Simulation summary

Compound	Space group	System	Functional	Result
ceria (CeO2)	Fm-3m	K on Ce's site	DD-RSH-CAM	shortest K–O bond length, q = +1 2.63 Å; displacement of K from the lattice site in charge state +1 0.18 Å; shortest K–O bond length, q = -1 2.56 Å; displacement of K from the lattice site in charge state -1 0.09 Å; shortest K–O bond length, q = -3 2.59 Å; displacement of K from the lattice site in charge state -3 0.00 Å
ordered Mg0.5Zn0.5O	Pmc21	K substituting for Zn, ordered alloy	r2SCAN	shortest K–O bond length, q = 0 2.37 Å; displacement of K from the lattice site in charge state 0 0.16 Å
rutile GeO2	-	K substituting for Ge	DD-RSH-CAM	shortest K–O bond length, q = -2 2.13 Å; displacement of K from the lattice site in charge state -2 0.37 Å; shortest K–O bond length, q = -3 2.19 Å; displacement of K from the lattice site in charge state -3 0.15 Å